Simulation summary

[transition-state theory on rev-vdW-DF2//r2SCAN+rVV10] SiO2(101) (α-cristobalite, 4.9 single silanols/nm²), reaction O-Si(SiCl3)Cl2* + H2O2 → O-Si(SiCl3)Cl(OOH)* + HCl (co-reactant's ligand exchange; following O-H* + Si2Cl6 → O-Si(SiCl3)Cl2* + HCl; the grafted Si is bonded to one O of the surface; SiCl3 = trichlorosilyl), simulation cell of area 1.63 nm² (remark: r2SCAN+rVV10 missed its lab check on barriers): log10 of the rate of crossing the barrier in s⁻¹ (from the gas at 1 Torr, per free site, 100 °C) = -2.1, log10 of the rate of crossing the barrier in s⁻¹ (from the gas at 1 Torr, per free site, 200 °C) = -1.6, log10 of the rate of crossing the barrier in s⁻¹ (from the gas at 1 Torr, per free site, 300 °C) = -1.2, log10 of the rate of crossing the barrier in s⁻¹ (from the gas at 1 Torr, per free site, 400 °C) = -0.9, log10 of the rate constant of crossing the barrier in s⁻¹ (from the adsorbed state, 100 °C) = 1.7, log10 of the rate constant of crossing the barrier in s⁻¹ (from the adsorbed state, 200 °C) = 3.8
[transition-state theory on rev-vdW-DF2//r2SCAN+rVV10] Ge(111) with a full layer of F, one on each top Ge atom, etch step (*Ge)3GeF + H2O(g) → (*Ge)3Ge(OH) + HF(g) (H2O replacing F), cell area 1.25 nm² (remark: r2SCAN+rVV10 missed its lab check on barriers): log10 of the rate of crossing the barrier in s⁻¹ (from the gas at 1 Torr, per free site, 25 °C) = 0.0, log10 of the rate of crossing the barrier in s⁻¹ (from the gas at 1 Torr, per free site, 250 °C) = 0.8, log10 of the rate of crossing the barrier in s⁻¹ (from the gas at 1 Torr, per free site, 600 °C) = 1.3, log10 of the rate constant of crossing the barrier in s⁻¹ (from the adsorbed state, 25 °C) = 3.4, log10 of the rate constant of crossing the barrier in s⁻¹ (from the adsorbed state, 250 °C) = 7.0, log10 of the rate constant of crossing the barrier in s⁻¹ (from the adsorbed state, 600 °C) = 8.8
[transition-state theory on HSE06-D3(BJ)//r2SCAN+rVV10] bare Si(111), with adatoms and rest atoms (2×2), etch step PF3(g) → F (on 1 Si) + PF2 (on 1 Si), with the surface's Si-Si and Si-Si parted, and Si-Si formed (PF3 breaking its P-F bond), 1.54 nm² cell (remark: not checked against measurements; a lower path may exist): log10 of the rate of crossing the barrier in s⁻¹ (from the gas at 1 Torr, per free site, 25 °C) = -9.0, log10 of the rate of crossing the barrier in s⁻¹ (from the gas at 1 Torr, per free site, 250 °C) = -4.4, log10 of the rate of crossing the barrier in s⁻¹ (from the gas at 1 Torr, per free site, 600 °C) = -1.7, log10 of the rate constant of crossing the barrier in s⁻¹ (from the adsorbed state, 25 °C) = -4.8, log10 of the rate constant of crossing the barrier in s⁻¹ (from the adsorbed state, 250 °C) = 2.4, log10 of the rate constant of crossing the barrier in s⁻¹ (from the adsorbed state, 600 °C) = 6.3